Computed values

A V_O-C_Si pair in α-quartz silica (total magnetization (μB): 0 for q = -2, 1 for q = -3, metastable minimum for q = -2) was studied in r2SCAN (remark: it has rearranged away from the named sites; an unsure charge correction; one vibration describes it poorly; such values missed their lab check), where its Huang–Rhys factor on the q = -2 potential energy surface, starting from the q = -3 structure equals 48, its effective phonon energy ħΩ in charge state -2, along the -2/-3 configuration coordinate equals 42 meV and its effective phonon energy ħΩ in charge state -3, along the -2/-3 configuration coordinate equals 20 meV.